First-principles data

crystal  symmetry  system  method  frequency of the lowest Γ-point optical mode (negative values denote imaginary frequencies) [cm⁻¹]
TiVCo$_{2}$Bi$_{2}$  P-4m2  on the lattice of TiVCo2Sb2  PET-OMat-S (machine-learned potential)  59.42